Calculated properties

Q: What does r2SCAN+rVV10 give for TlAgReCl6 (space group P-31c, no. 163)?
A: The m_e* is 4.70 mₑ.